DFT results

When the aqueous conversion of [Co(C10H8N2)(H2O)4]²⁺ (octahedral, quartet, ligand bound by 2 ring N) to [Co(C10H8N2)(H2O)3]²⁺ (trigonal bipyramidal, quartet, ligand bound by 2 ring N) (balanced by liquid water; ligand, in any protonation state: 2,2′-bipyridine) is calculated with r²SCAN-D4/SMD//B3LYP-D4 with no outer waters (remark: not checked against measurements), the standard Gibbs energy difference (products − reactants) at 25 °C is 12.7 kJ/mol.